DFT (r2SCAN) gives a 2D sheet of rhombohedral GeBiSbTe4 in R3m, no. 160 (1-layer) (remark: doubtful) a CBM depth below vacuum of 4.71 eV.
DFT (LDA) gives a 2D sheet of 2H-cadmium iodide in P$\bar{3}$m1, No. 164 (2 layers) a CBM depth below vacuum of 4.00 eV.
HSE06@PBE predicts that the (11$\bar{2}$0) facet of ordered Ga$_{0.5}$Al$_{0.5}$N in P3m1, No. 156 (6.3 Å film) has a CBM depth below vacuum of 3.20 eV.
DFT-PBE predicts that the (11-20) surface of Mg2CdZnO4 in P3m1 (6.6 Å film) has a CBM depth below vacuum of 3.88 eV.
SCAN predicts that the (100) facet of zinc monoarsenide in Pbca, No. 61 (8.6 Å film) has a CBM depth below vacuum of 4.27 eV.
r²SCAN+D3(BJ)-ATM gives the (100) surface of Ag2S in Cmcm (9.2 Å film) a CBM depth below vacuum of 3.87 eV. Experiment gives Ag2S (P21/c) an electron affinity of 3.66 eV.
DFT-PBEsol predicts that the (11$\bar{2}$0) facet of GeSi$_{5}$ in P3m1, No. 156 (5.8 Å film, hydrogen-capped) has a CBM depth below vacuum of 3.39 eV.
DFT (LDA) gives a 2D sheet of Ga$_{5}$InSe$_{4}$S$_{2}$ (remark: doubtful) a CBM depth below vacuum of 3.92 eV.
DFT (r2SCAN) gives the (010) facet of GaIn$_{2}$As$_{2}$Sb in Imm2, No. 44 (12.9 Å film) a CBM depth below vacuum of 3.92 eV.
DFT-PBE predicts that the (110) surface of SnGeSeTe in P4mm (5.9 Å film) has a CBM depth below vacuum of 3.36 eV.
DFT-PBE predicts that the (11-20) surface of In3PAsSb in P3m1 (6.6 Å film) has a CBM depth below vacuum of 4.36 eV.
DFT (LDA) predicts that the (11$\bar{2}$0) facet of InCu$_{2}$ScO$_{4}$ in P$\bar{3}$m1, No. 164 (6.4 Å film) has a CBM depth below vacuum of 4.18 eV.
DFT-PBE gives a 2D sheet of AlCr$_{3}$O$_{4}$Cl$_{4}$ (remark: doubtful) a CBM depth below vacuum of 4.70 eV.
rev-vdW-DF2 gives a 2D sheet of ordered Sn$_{0.5}$Ge$_{0.5}$Se$_{2}$ in P2/m, No. 10 (1 layer) a CBM depth below vacuum of 5.72 eV.
DFT-PBE predicts that the (010) facet of AlGa$_{2}$N$_{3}$ in Imm2, No. 44 (9.5 Å film) has a CBM depth below vacuum of 3.90 eV.
DFT-PBE predicts that the (010) facet of ordered Hf$_{0.5}$Zr$_{0.5}$O$_{2}$ in Pmmn, No. 59 (3.6 Å film) has a CBM depth below vacuum of 2.41 eV.